- PbZrO₃/La₀.₅Bi₀.₅InO₃ heterostructure, strained to BaHf₀.₅Sn₀.₅O₃ (001): a dielectric-dependent hybrid+SOC barrier height for holes going from PbZrO₃ to La₀.₅Bi₀.₅InO₃ 0.152 eV, calculated Eg(PbZrO₃) 3.345 eV, calculated Eg(La₀.₅Bi₀.₅InO₃) 3.961 eV
- β-Al₀.₅In₀.₅GaO₃/β-(Al₀.₆₂₅Ga₀.₃₇₅)₂O₃ heterostructure, strained to β-Ga₂O₃ (010): a dielectric-dependent hybrid+SOC (remark: this method failed a lab check: barrier for holes) barrier height for holes going from β-Al0.5In0.5GaO3 to β-(Al0.625Ga0.375)2O3 0.293 eV
- In0.125Al0.875N/Al0.125Ga0.875N on GaN(0001): HSE06+SOC (remark: this method failed a lab check: barrier for holes) barrier height for holes going from In₀.₁₂₅Al₀.₈₇₅N to Al₀.₁₂₅Ga₀.₈₇₅N -0.359 eV
- Al0.8125Ga0.1875As0.875Sb0.125/Cd0.3125Mg0.6875S0.9375Se0.0625 on Ge(110): HSE06+SOC barrier height for holes going from Al₀.₈₁₂₅Ga₀.₁₈₇₅As₀.₈₇₅Sb₀.₁₂₅ to Cd₀.₃₁₂₅Mg₀.₆₈₇₅S₀.₉₃₇₅Se₀.₀₆₂₅ 2.119 eV, calculated Eg(Al₀.₈₁₂₅Ga₀.₁₈₇₅As₀.₈₇₅Sb₀.₁₂₅) 1.611 eV, calculated Eg(Cd₀.₃₁₂₅Mg₀.₆₈₇₅S₀.₉₃₇₅Se₀.₀₆₂₅) 3.441 eV
- β-AlGaO3/β-Al1.25In0.5Ga0.25O3 on β-Ga2O3(001): a dielectric-dependent hybrid+SOC (remark: this method failed a lab check: barrier for holes) barrier height for holes going from β-AlGaO₃ to β-Al₁.₂₅In₀.₅Ga₀.₂₅O₃ -0.003 eV
- BaTiO₃/CaTiO₃ heterostructure, strained to AgTa₀.₂₅Nb₀.₇₅O₃ (001): a dielectric-dependent hybrid+SOC barrier height for holes going from BaTiO₃ to CaTiO₃ 0.190 eV, calculated Eg(BaTiO₃) 3.197 eV, calculated Eg(CaTiO₃) 3.791 eV
- SrZrO₃/PbZr₀.₇₅Ti₀.₂₅O₃ heterostructure, strained to PbZr₀.₇₅Ti₀.₂₅O₃ (001): a dielectric-dependent hybrid+SOC barrier height for holes going from SrZrO₃ to PbZr₀.₇₅Ti₀.₂₅O₃ -1.288 eV, calculated Eg(SrZrO₃) 5.916 eV, calculated Eg(PbZr₀.₇₅Ti₀.₂₅O₃) 3.235 eV
- MgZnO (Mg fraction 0.25)/CdZnO (Cd fraction 0.0625) heterostructure, strained to ZnO (0001): HSE06+SOC (remark: this method failed a lab check: barrier for holes) barrier height for holes going from Mg₀.₂₅Zn₀.₇₅O to Cd₀.₀₆₂₅Zn₀.₉₃₇₅O -0.249 eV
- Al₀.₄₃₇₅Ga₀.₅₆₂₅As₀.₆₂₅P₀.₃₇₅/Ge heterostructure, strained to Ge (110): HSE06+SOC barrier height for holes going from Al₀.₄₃₇₅Ga₀.₅₆₂₅As₀.₆₂₅P₀.₃₇₅ to Ge -0.986 eV, calculated Eg(Al₀.₄₃₇₅Ga₀.₅₆₂₅As₀.₆₂₅P₀.₃₇₅) 1.968 eV, calculated Eg(Ge) 0.716 eV
- YLuO₃/PbZr₀.₇₅Sn₀.₂₅O₃ heterostructure, strained to YLuO₃ (001): a dielectric-dependent hybrid+SOC barrier height for holes going from YLuO₃ to PbZr₀.₇₅Sn₀.₂₅O₃ -0.235 eV, calculated Eg(YLuO₃) 6.357 eV, calculated Eg(PbZr₀.₇₅Sn₀.₂₅O₃) 3.521 eV
- PbZrO₃/BaGeO₃ heterostructure, strained to NdScO₃ (001): a dielectric-dependent hybrid+SOC barrier height for holes going from PbZrO₃ to BaGeO₃ 0.761 eV, calculated Eg(PbZrO₃) 3.316 eV, calculated Eg(BaGeO₃) 1.828 eV
- LaAl0.75Lu0.25O3/Sr0.5Pb0.5Ti0.5Ge0.5O3 on SrTiO3(001): a dielectric-dependent hybrid+SOC barrier height for holes going from LaAl₀.₇₅Lu₀.₂₅O₃ to Sr₀.₅Pb₀.₅Ti₀.₅Ge₀.₅O₃ -0.575 eV, calculated Eg(LaAl₀.₇₅Lu₀.₂₅O₃) 6.045 eV, calculated Eg(Sr₀.₅Pb₀.₅Ti₀.₅Ge₀.₅O₃) 3.562 eV